DFT results

Cu2O(100) with 5.6 bridging OH per nm² (a model of copper's native oxide) versus amorphous SiO2 with 4.1 OH per nm², initial uptake of (benzene)(1,3-cyclohexadiene)ruthenium with no inhibitor, precursor at 10 Pa
functional: transition-state theory on optB88-vdW//r²SCAN+rVV10 (no better than guessing on published processes)
remark: r2SCAN+rVV10 missed its lab check on sticking probabilities; first steps on ideal surfaces, not a film's selectivity; one patch of a glass that a learned potential made; the limits are for a further step that takes 1 s or no time; the slab has a lower form; this approach missed its lab check on selectivity; uptake on SiO2 may be too low; uptake on oxidised Cu is rough
lower bound of log10 of the oxidized-Cu-to-SiO2 uptake-rate ratio at 150 °C: -11.1
lower bound of log10 of the oxidized-Cu-to-SiO2 uptake-rate ratio at 250 °C: -9.3
lower bound of log10 of the oxidized-Cu-to-SiO2 uptake-rate ratio at 350 °C: -7.7
upper bound of the log10 uptake-rate ratio of oxidised Cu to SiO2 at 150 °C: -10.1
upper bound of the log10 uptake-rate ratio of oxidised Cu to SiO2 at 250 °C: -5.3
upper bound of the log10 uptake-rate ratio of oxidised Cu to SiO2 at 350 °C: -2.1